Computed values

Crystal & Symmetry & Case & Method & Remark & Vacancy trapping energy of interstitial bromine neglecting zero-point energy (positive when trapping is favorable) [eV] & Energy released when the vacancy captures an interstitial Br atom (positive if exothermic, with r²SCAN zero-point correction) [eV] \\
\hline
AlTiN$_{2}$ & No. 141 & bound Br–vacancy pair, with the vacancy on the N site,, Br environment Al_3Ti_3N_10 & r2SCAN+rVV10 on rescaled r2SCAN geometries & not checked against measurements; the small cell strains the interstitial, raising its energy & 6.30 & 6.30 \\
Ni$_{2}$Si & No. 62 & bound Br–vacancy pair, with the vacancy on the Ni site,, Br in V_Ni at the preferred Ni site, CN = 9 Ni + 1 Si, one Si shifted from its lattice site to an Ni site & PBEsol on rescaled r2SCAN geometries & not checked against measurements; the whole cell distorts with the interstitial, so it may depend much on the cell's size; the small cell strains the interstitial, raising its energy; includes the vacancy's move to another kind of site & 3.09 & 3.08 \\